1. hematite (Fe2O3): r²SCAN+U with spin-orbit coupling canting angle 0.08 deg, weak moment m_WFM per magnetic atom 0.007 μB
2. Mn4Al2B4PoO12 (No. 121): r²SCAN+U with spin-orbit coupling canting angle 0.00 deg, weak moment m_WFM per magnetic atom 0.221 μB